orthorhombic Ti₂CoNiSi₂ (space group Amm2) by MACE-MPA-0 (machine-learned potential) → ΔH_f -0.80 eV atom⁻¹
orthorhombic Li₂PbTiSe₄ (space group Pmm2) by GGA-PBEsol → ΔH_f -0.92 eV atom⁻¹
tetragonal Al₂PAs (space group P4̄m2) by PET-OMat-S (machine-learned potential) → ΔH_f -0.55 eV atom⁻¹
hexagonal NbSeTe (space group P6₃mc) by vdW-DF-cx → ΔH_f -0.65 eV atom⁻¹
6H-SiC, initial space group P63mc by GGA-PBEsol → ΔH_f -0.27 eV atom⁻¹ [expt.: formation enthalpy = -65.2 kJ/mol, or -0.338 eV/atom (6H, 298 K)]
trigonal Sn₃Si₃C₂ (space group P3m1) by DFT-LDA → ΔH_f 1.27 eV atom⁻¹
hexagonal SbVTe₄ (space group P6₃/mmc) by vdW-DF-C09 (remark: doubtful: it includes the strain energy of another functional's geometry) → ΔH_f -0.08 eV atom⁻¹
tetragonal Cd₂PbSSe₂ (space group I4̄m2) by DFT-LDA (remark: doubtful: it includes the strain energy of another functional's geometry) → ΔH_f -0.41 eV atom⁻¹